DFT results

compound, symmetry, system, method, surface energy [J/m2]
hexagonal La3CuGeSe7, P6_3, (10-10)-oriented surface, r2SCAN+rVV10, 0.72
Ni2Al, P-3m1, "(10-10) surface, no spin", r2SCAN, 2.25
triclinic Ca4Ti4O11, P1, (001)-oriented surface, r2SCAN, 1.10
orthorhombic BaAl2O4, P2_12_12_1, (120)-oriented surface, r2SCAN, 1.46
tetragonal HfNbGe, I4/mmm, (001)-oriented surface, PBEsol, 2.01
cubic ScPt2In, Fm-3m, (111)-oriented surface, r2SCAN, 1.36
Hg3ZnS4, I-42m, (101) surface, r2SCAN+rVV10, 0.48
tetragonal Ni3Pt4Al, I4/mmm, (112)-oriented surface, r2SCAN, 1.97